According to hybrid DFT (HSE06), a complex of a substitutional Mg impurity at the Al site and a substitutional Si impurity at the Al site in 2H-AlN (charge +1, spin 1/2, about C1 symmetry, nucleus: N with 3 Al at 1.90 to 1.91 Å and 1 Mg at 2.24 Å, with the most spin) has an isotropic ¹⁴N hfcc of 16.7 MHz, a dipolar hyperfine coupling T of ¹⁴N (A∥ = A_iso + 2T) of 31.1 MHz, a quadrupolar coupling constant CQ for nitrogen-14 of 5.18 MHz, a quadrupole asymmetry parameter of 0.01, a N↑ − N↓ in the atom's Voronoi cell of 0.658 electrons and a s-orbital spin population in the atom's PAW sphere of 0.015 electrons.

According to PBEsol on HSE06 geometries, a complex of a substitutional Li impurity at the Ga site and a substitutional S impurity at the N site in α-GaN (charge +1, spin 1, about Cs symmetry, nucleus: N with 3 Ga at 1.94 to 1.98 Å and 1 Li at 2.12 Å, with the most spin, mean of 2 alike) has an isotropic ¹⁴N hfcc of 6.95 MHz, a dipolar hyperfine coupling T of ¹⁴N (A∥ = A_iso + 2T) of 10.9 MHz, a quadrupolar coupling constant CQ for nitrogen-14 of 1.55 MHz and a N↑ − N↓ in the atom's Voronoi cell of 0.488 electrons.